Simulation summary

When gaseous ReH2 (name: rhenium dihydride) is calculated with ωB97M-V//ωB97X-D3(BJ), the proportion of Re 5d character in the extra electron's orbital in the optimised anion structure is 49 %, the proportion of Re 6s character in the extra electron's orbital in the optimised anion structure is 48 % and the RMS radius of the excess-electron orbital in the relaxed anion is 1.9 angstrom.